[DFT-r2SCAN] Nd2ScSi2 [P4/mbm]: absorption of a small sphere in water (400 to 700 nm) = 16 μm²/μm³, absorption of a small sphere in water (700 to 1350 nm) = 5.0 μm²/μm³
[r2SCAN+rVV10] C17H13NO2 [P21]: mean electron effective mass = 2.90 m_e
[r2SCAN+rVV10] Fr2NaAmCl6 [Fm-3m]: mean electron effective mass = 8.00 m_e
[DFT-r2SCAN] SrRuIrAs2 [I-4m2]: mean Bader basin volume (Sr) = 19.2 Å³, mean Bader basin volume (Ru) = 18.0 Å³, mean Bader basin volume (Ir) = 21.1 Å³, mean Bader basin volume (As) = 21.3 Å³